Calculated properties

Formula  Symmetry  Functional  Calculated band gap [eV]  experiment
LiYF4  I41/a  DD-r²SCANH with spin-orbit coupling  13.62  optical gap = 10.5 eV (host band transition energy)
YCuTi2S6  R-3  HSE06  1.37  -
O11S2TeZn3  #1  HSE06  5.80  -
norsethite BaC2MgO6  #167  HSE06  6.26  -